Simulation summary

We ran DFT (PBEsol) on gadolinium-doped ZrO2 in the polar Pca2_1 phase, Gd on 6.25% of cation sites with compensating V_O on 1.56% of O sites ((111) epitaxial film, biaxial strain of +1%, alloy modelled by one Zr30Gd2O63 SQS, spatially uniform switching where the spacer layers turn polar and the polar layers turn into spacers) (remark: the same calculation in r2SCAN+rVV10 missed its lab check; real films switch at far lower fields) and found that its intrinsic coercive field from the path's steepest slope (forward) is 4.5 MV/cm and its intrinsic coercive field from the path's steepest slope (backward) is 5.2 MV/cm.

We ran DFT (PBEsol) on wurtzite-structure Al0.67Sc0.33N with 16.7% of its cation sites occupied by Lu (stress-free, one Al24Sc16Lu8N48 SQS, homogeneous ferroelectric reversal along the path through the layered-hexagonal nonpolar reference) (remark: the same calculation in r2SCAN+rVV10 missed its lab check; real films switch at far lower fields) and found that its intrinsic coercive field from the path's steepest slope (forward) is 5.7 MV/cm and its intrinsic coercive field from the path's steepest slope (backward) is 5.9 MV/cm.